DFT results

| crystal | space group | case | experiment | theory | remark | result |
|---|---|---|---|---|---|---|
| rock salt CaO | - | uniaxial ε_[110] = +3%, ε_⊥ = 0 | unstrained CaO (rocksalt, Fm-3m): band gap 6.9 eV | PBEsol | - | theoretical band gap 3.49 eV |
| PdPtNi2GeSi | P4mm | - | - | HSEsol | - | density of states within about 0.4 eV of the Fermi level 0.117 states/eV per atom |
| SrPtZnAl₂ | I4mm, tetragonal | - | - | HSE06 | - | volume 20.6 Å³/atom |
| Ba₂SmZrO₆ | C2/m, monoclinic | - | - | MACE-MPA-0 (machine-learned potential) | without LO-TO splitting | top optical phonon 655 cm-1 |
| θ-Al₂O₃ | - | under an applied pressure of 3 GPa | Al2O3 (phase not stated) at ambient pressure: thermal conductivity 0.3 W/(cm K), or 30 W/(m K) (300 K) | r2SCAN | - | lowest optical phonon at the zone centre (negative if imaginary) 200.0 cm⁻¹; mean lattice thermal conductivity at 300 K 43.70 W/(m K); mean lattice thermal conductivity at 300 K with a single isotope of each element 43.79 W/(m K) |
| K₂CaH₃F | Immm, orthorhombic | -0.5% (001) biaxial strain | - | PBEsol | without LO-TO splitting | top optical phonon 1301 cm-1 |
| HfZr₂Cu | P4/mmm, tetragonal | - | - | BEEF-vdW | - | volume 20.3 Å³/atom |
| CaAl₂As₂ | R3̄m, rhombohedral | - | - | r2SCAN | - | energy of formation -0.83 eV/atom |